{"compound": "non-crystalline In-Zn oxide of metal composition In:Zn = 2:1", "system": "11 O atoms (those within 4 Å of the defect) at an O vacancy holding one H (charge +1; as H on metal; the missing O was bonded to 4 In; nearest metals In at 1.9 Å, In at 2.1 Å, In at 2.4 Å, In at 2.6 Å and In at 3.3 Å)", "method": "r2SCAN", "remark": "not checked against measurements; a learned potential made the glass; without the cell's charged background, about 0.2 eV higher per unit of positive charge", "mean O 1s binding energy shift in the initial-state approximation, relative to the same atoms without the defect [eV]": 0.14}
{"compound": "non-crystalline In-Zn oxide of metal composition In:Zn = 1:2", "system": "14 non-hydroxyl O atoms (those within 4 Å of the defect) at interstitial H (charge -1; as a hydroxyl; nearest metals In at 2.4 Å, Zn at 2.5 Å, Zn at 2.5 Å, In at 2.6 Å and Zn at 3.4 Å)", "method": "r2SCAN", "remark": "not checked against measurements; a learned potential made the glass; it may ionize in a larger cell; metals trap two of the electrons, and in HSE06 such forms are almost never as stable as charge +1; without the cell's charged background, about 0.2 eV higher per unit of positive charge", "mean O 1s binding energy shift in the initial-state approximation, relative to the same atoms without the defect [eV]": -0.08}
{"compound": "non-crystalline Ga-Zn oxide of metal composition Ga:Zn = 2:1", "system": "96 O atoms, defect-free, melt-quenched sample 3", "method": "r2SCAN", "remark": "not checked against measurements; a learned potential made the glass", "mean initial-state 1s binding energy of the 44 O atoms bound to 2 Ga and 1 Zn minus that of all O atoms [eV]": -0.06, "mean initial-state 1s binding energy of the 10 O atoms bound to 2 Ga and 2 Zn minus that of all O atoms [eV]": 0.01, "mean O 1s core-level binding-energy shift in the initial-state approximation for the 21 sites bonded to 3 Ga, with respect to the mean of all O sites [eV]": 0.34, "mean initial-state 1s binding energy of the 5 O atoms bound to 3 Ga and 1 Zn minus that of all O atoms [eV]": 0.22, "mean initial-state 1s binding energy of the 7 O atoms bound to 1 Ga and 2 Zn minus that of all O atoms [eV]": -0.56, "mean initial-state 1s binding energy of the 6 O atoms bound to 1 Ga and 3 Zn minus that of all O atoms [eV]": 0.10}
{"compound": "a-InGaZnO (In:Ga:Zn = 2:1:3)", "system": "12 O atoms (those within 4 Å of the defect) at interstitial H (charge -1; as H on metal; nearest metals Zn at 1.5 Å, Zn at 1.8 Å, Zn at 1.9 Å, Zn at 2.9 Å and Zn at 3.4 Å)", "method": "r2SCAN", "remark": "not checked against measurements; a learned potential made the glass; usually not the lowest form at this charge; includes a lasting rearrangement of the glass; without the cell's charged background, about 0.2 eV higher per unit of positive charge", "mean O 1s binding energy shift in the initial-state approximation, relative to the same atoms without the defect [eV]": -0.09}
{"compound": "non-crystalline Ga-Zn oxide of metal composition Ga:Zn = 1:2", "system": "10 O atoms (those within 4 Å of the defect) at an O vacancy (charge 0; the missing O was bonded to 1 Ga and 2 Zn; nearest metals Zn at 1.6 Å, Zn at 1.6 Å, Ga at 1.6 Å, Zn at 3.3 Å and Zn at 3.4 Å)", "method": "r2SCAN", "remark": "not checked against measurements; a learned potential made the glass", "mean O 1s binding energy shift in the initial-state approximation, relative to the same atoms without the defect [eV]": -0.06}
{"compound": "amorphous Ga-Zn oxide (Ga:Zn = 1:1)", "system": "10 O atoms (those within 4 Å of the defect) at interstitial H (charge -1; as H on metal; nearest metals Zn at 1.7 Å, Ga at 1.8 Å, Zn at 2.6 Å, Ga at 2.7 Å and Zn at 2.7 Å)", "method": "r2SCAN", "remark": "not checked against measurements; a learned potential made the glass; usually not the lowest form at this charge; without the cell's charged background, about 0.2 eV higher per unit of positive charge", "mean O 1s binding energy shift in the initial-state approximation, relative to the same atoms without the defect [eV]": -0.29}
{"compound": "a-InGaZnO (In:Ga:Zn = 1:3:6)", "system": "11 O atoms (those within 4 Å of the defect) at interstitial H (charge -1; as H on metal; nearest metals Zn at 1.6 Å, In at 2.2 Å, Zn at 2.6 Å, Ga at 2.7 Å and Ga at 3.1 Å)", "method": "r2SCAN", "remark": "not checked against measurements; a learned potential made the glass; usually not the lowest form at this charge; includes a lasting rearrangement of the glass; without the cell's charged background, about 0.2 eV higher per unit of positive charge", "mean O 1s binding energy shift in the initial-state approximation, relative to the same atoms without the defect [eV]": -0.08}
{"compound": "non-crystalline In-Ga oxide of metal composition In:Ga = 2:1", "system": "12 O atoms (those within 4 Å of the defect) at an O vacancy (charge +2; the missing O was bonded to 3 In and 1 Ga; nearest metals Ga at 1.8 Å, In at 2.1 Å, In at 2.1 Å, In at 2.6 Å and Ga at 3.8 Å)", "method": "r2SCAN", "remark": "not checked against measurements; a learned potential made the glass; includes a lasting rearrangement of the glass; without the cell's charged background, about 0.2 eV higher per unit of positive charge", "mean O 1s binding energy shift in the initial-state approximation, relative to the same atoms without the defect [eV]": 0.13}
{"compound": "amorphous InGaZnO4 of low density (5.24 g/cm³)", "system": "9 non-hydroxyl O atoms (those within 4 Å of the defect) at interstitial H (charge +1; as a hydroxyl; nearest metals Zn at 2.5 Å, In at 2.7 Å, Zn at 3.0 Å, Zn at 3.1 Å and Ga at 3.4 Å)", "method": "r2SCAN", "remark": "not checked against measurements; a learned potential made the glass; includes a lasting rearrangement of the glass; without the cell's charged background, about 0.2 eV higher per unit of positive charge", "mean O 1s binding energy shift in the initial-state approximation, relative to the same atoms without the defect [eV]": 0.02}
{"compound": "non-crystalline In-Zn oxide of metal composition In:Zn = 1:1", "system": "12 non-hydroxyl O atoms (those within 4 Å of the defect) at interstitial H (charge +1; as a hydroxyl; nearest metals Zn at 2.5 Å, In at 2.6 Å, In at 2.6 Å, In at 2.7 Å and In at 3.1 Å)", "method": "r2SCAN", "remark": "not checked against measurements; a learned potential made the glass; includes a lasting rearrangement of the glass; without the cell's charged background, about 0.2 eV higher per unit of positive charge", "mean O 1s binding energy shift in the initial-state approximation, relative to the same atoms without the defect [eV]": 0.08}
{"compound": "amorphous In-Ga-Zn oxide (In:Ga:Zn = 1:4:1)", "system": "15 O atoms (those within 4 Å of the defect) at an O vacancy holding one H (charge +1; as H on metal; the missing O was bonded to 2 Ga and 1 Zn; nearest metals Ga at 1.7 Å, Ga at 2.2 Å, Zn at 2.7 Å, Ga at 2.9 Å and Ga at 3.5 Å)", "method": "r2SCAN", "remark": "not checked against measurements; a learned potential made the glass; without the cell's charged background, about 0.2 eV higher per unit of positive charge", "mean O 1s binding energy shift in the initial-state approximation, relative to the same atoms without the defect [eV]": 0.27}
{"compound": "amorphous-phase Ga₂O₃", "system": "14 O atoms (those within 4 Å of the defect) at an O vacancy holding one H (charge -1; as H on metal; the missing O was bonded to 3 Ga; nearest metals Ga at 1.9 Å, Ga at 2.0 Å, Ga at 2.2 Å, Ga at 3.0 Å and Ga at 3.2 Å)", "method": "r2SCAN", "remark": "not checked against measurements; a learned potential made the glass; metals trap two of the electrons; without the cell's charged background, about 0.2 eV higher per unit of positive charge", "mean O 1s binding energy shift in the initial-state approximation, relative to the same atoms without the defect [eV]": 0.10}
{"compound": "non-crystalline Ga-Zn oxide of metal composition Ga:Zn = 5:1", "system": "14 non-hydroxyl O atoms (those within 4 Å of the defect) at interstitial H (charge -1; as a hydroxyl; nearest metals Ga at 2.3 Å, Ga at 2.5 Å, Ga at 2.6 Å, Zn at 2.7 Å and Ga at 2.9 Å)", "method": "r2SCAN", "remark": "not checked against measurements; a learned potential made the glass; metals trap two of the electrons; without the cell's charged background, about 0.2 eV higher per unit of positive charge", "mean O 1s binding energy shift in the initial-state approximation, relative to the same atoms without the defect [eV]": -0.10}
{"compound": "a-InGaZnO (In:Ga:Zn = 2:1:2)", "system": "13 non-hydroxyl O atoms (those within 4 Å of the defect) at interstitial H (charge -1; as a hydroxyl; nearest metals In at 2.7 Å, Zn at 2.7 Å, Zn at 2.7 Å, Ga at 2.9 Å and Zn at 3.0 Å)", "method": "r2SCAN", "remark": "not checked against measurements; a learned potential made the glass; metals trap two of the electrons, and in HSE06 such forms are almost never as stable as charge +1; includes a lasting rearrangement of the glass; without the cell's charged background, about 0.2 eV higher per unit of positive charge", "mean O 1s binding energy shift in the initial-state approximation, relative to the same atoms without the defect [eV]": -0.13}
{"compound": "non-crystalline In-Zn oxide of metal composition In:Zn = 1:3", "system": "17 O atoms (those within 4 Å of the defect) at an O vacancy holding two H (charge 0; as two H on metals; the missing O was bonded to 4 Zn; nearest metals Zn at 1.7 Å, Zn at 2.0 Å, Zn at 2.5 Å, Zn at 3.1 Å and Zn at 3.4 Å)", "method": "r2SCAN", "remark": "not checked against measurements; a learned potential made the glass; includes a lasting rearrangement of the glass", "mean O 1s binding energy shift in the initial-state approximation, relative to the same atoms without the defect [eV]": -0.01}
{"compound": "a-InGaZnO (In:Ga:Zn = 4:1:1)", "system": "102 O atoms, defect-free, melt-quenched sample 7", "method": "r2SCAN", "remark": "not checked against measurements; a learned potential made the glass", "mean initial-state 1s binding energy of the 13 O atoms bound to 2 In and 1 Ga minus that of all O atoms [eV]": -0.02, "average initial-state O 1s binding energy shift of the 11 atoms coordinated by 2 In, 1 Ga and 1 Zn relative to the overall O average [eV]": 0.24, "mean initial-state 1s binding energy of the 6 O atoms bound to 2 In and 1 Zn minus that of all O atoms [eV]": -0.21, "mean O 1s core-level binding-energy shift in the initial-state approximation for the 17 sites bonded to 3 In, with respect to the mean of all O sites [eV]": -0.33, "mean initial-state 1s binding energy of the 4 O atoms bound to 3 In and 1 Ga minus that of all O atoms [eV]": 0.30, "mean initial-state 1s binding energy of the 11 O atoms bound to 3 In and 1 Zn minus that of all O atoms [eV]": -0.01}
{"compound": "a-InGaZnO (In:Ga:Zn = 10:1:1)", "system": "18 O atoms (those within 4 Å of the defect) at an O vacancy holding two H (charge 0; as two H on metals; the missing O was bonded to 2 Ga and 1 Zn; nearest metals Ga at 1.6 Å, Ga at 2.1 Å, Zn at 2.1 Å, Ga at 3.2 Å and In at 3.5 Å)", "method": "r2SCAN", "remark": "not checked against measurements; a learned potential made the glass; includes a lasting rearrangement of the glass", "mean O 1s binding energy shift in the initial-state approximation, relative to the same atoms without the defect [eV]": -0.03}
{"compound": "non-crystalline In-Ga oxide of metal composition In:Ga = 3:1", "system": "13 O atoms (those within 4 Å of the defect) at interstitial H (charge -1; as H on metal; nearest metals Ga at 1.6 Å, Ga at 2.9 Å, In at 2.9 Å, In at 3.0 Å and Ga at 3.2 Å)", "method": "r2SCAN", "remark": "not checked against measurements; a learned potential made the glass; usually not the lowest form at this charge; without the cell's charged background, about 0.2 eV higher per unit of positive charge", "mean O 1s binding energy shift in the initial-state approximation, relative to the same atoms without the defect [eV]": -0.14}
{"compound": "non-crystalline In-Zn oxide of metal composition In:Zn = 5:1", "system": "12 O atoms (those within 4 Å of the defect) at an O vacancy holding one H (charge -1; as H on metal; the missing O was bonded to 3 In; nearest metals In at 1.9 Å, In at 2.0 Å, In at 3.4 Å, In at 3.5 Å and Zn at 3.5 Å)", "method": "r2SCAN", "remark": "not checked against measurements; a learned potential made the glass; it may ionize in a larger cell; metals trap two of the electrons, and in HSE06 such forms are almost never as stable as charge +1; without the cell's charged background, about 0.2 eV higher per unit of positive charge", "mean O 1s binding energy shift in the initial-state approximation, relative to the same atoms without the defect [eV]": -0.14}